Calculations on Cd₂SeS [No. 115] with r²SCAN yield a volume per atom of 27 A^3/atom.
With r²SCAN+rVV10, we obtain for Ni₂Cu₇Te₁₂ [No. 162] a volume per atom of 21 A^3/atom.
With r²SCAN, we obtain for Al₄CuLu [No. 139] a volume per atom of 16 A^3/atom.
With r²SCAN+rVV10, we obtain for Ba4Ga2Bi3P3 [Ama2] a volume per atom of 32 A^3/atom.
Calculations on BeZr₄B₇ [No. 187] with r²SCAN yield a volume per atom of 11 A^3/atom.
With r²SCANh, we obtain for Bi₂CdYBaLi₅Sb₂ [No. 156] a volume per atom of 25 A^3/atom.
With r²SCANh, we obtain for AlLiAs₂ [No. 29] a volume per atom of 20 A^3/atom.
Calculations on GaPd₅La₂O₂ [No. 139] with r²SCAN yield a volume per atom of 18 A^3/atom.
With r²SCAN+rVV10, we obtain for Cu₈Li₂B₁₉C₂₂N₁₉I₁₀ [No. 1] a volume per atom of 14 A^3/atom.
Calculations on GaGe₂ [No. 141] with r²SCAN yield a volume per atom of 23 A^3/atom.
With r²SCAN, we obtain for LaAsSe [No. 62] a volume per atom of 26 A^3/atom.
Calculations on HfBi₂O₄S [No. 14] with r²SCAN+rVV10 yield a volume per atom of 15 A^3/atom.
With r²SCAN+rVV10, we obtain for GaLiSb₂ [No. 29] a volume per atom of 25 A^3/atom.
With HSE, we obtain for Al₂BeLa₂O₇ [No. 113] a volume per atom of 13 A^3/atom.
With r²SCAN, we obtain for CdNi₂Lu [No. 225] a volume per atom of 16 A^3/atom.
With r²SCAN, we obtain for Ti5Sn2H8 [P4/mmm] a volume per atom of 10 A^3/atom.